DFT results

Formula; Case; Method; Remark; Result
solid Ir(C6H10)(C5H5) (C6H10 has SMILES C=CCCC=C); molecular crystal, space group Pc, 2 formula units per primitive cell, hypothetical packing copied from the Co analogue, an ordered model of a disordered crystal; rev-vdW-DF2; -; "mass density 2.371 g/cc; lattice parameter along the unique axis 12.819 Å"
B-doped monoclinic ZrO₂ (P21/c) with B on 12.5% of cation sites and charge-compensating vacancies on 3.12% of O sites; 0 GPa, Zr₂₈B₄O₆₂ quasirandom supercell, single configuration; r²SCAN+rVV10; -; "ρ 5.345 g/cc; effective phonon frequency of the polar modes 370 cm-1"
hydrogenated amorphous silicon, with 10% H; -; r²SCAN+rVV10; a learned potential made the glass; ρ 2.16 g/cc
P42/nmc ZrO₂ containing 6.25 cation% Ga, 6.25 cation% Sc and compensating vacancies on 3.12% of O sites; 0 GPa, Zr₂₈Ga₂Sc₂O₆₂ quasirandom supercell, single configuration; r²SCAN+rVV10; -; "ρ 5.939 g/cc; effective phonon frequency of the polar modes 267 cm-1"
polar orthorhombic (Pca21) ZrO2 with Ce on 6.25% of the cation sites; (111) film at -2% biaxial strain, one quasi-random Zr30Ce2O64 cell; r²SCAN+rVV10; -; "ρ 6.233 g/cc; effective phonon frequency of the polar modes 308 cm-1"
wurtzite AlN with Sc on 41.7% of the cation sites; (0001) film at +3% biaxial strain, one quasi-random Al28Sc20N48 cell; r²SCAN+rVV10; -; "ρ 3.421 g/cc; effective polar phonon frequency perpendicular to the c axis 582 cm-1; effective polar phonon frequency parallel to c 383 cm-1"
Al/V co-substituted Pca2₁ HfO₂ (Al on 6.25% of cation sites, V on 6.25% of cation sites); 0 GPa, Hf₂₈Al₂V₂O₆₄ quasirandom supercell, single configuration; r²SCAN+rVV10; -; "ρ 9.717 g/cc; effective phonon frequency of the polar modes 269 cm-1"
wurtzite AlN with 50% Sc on the cation sublattice; 0 GPa, Al₂₄Sc₂₄N₄₈ quasirandom supercell, single configuration; r²SCAN+rVV10; -; "ρ 3.474 g/cc; effective polar phonon frequency perpendicular to the c axis 593 cm-1; effective polar phonon frequency parallel to c 400 cm-1"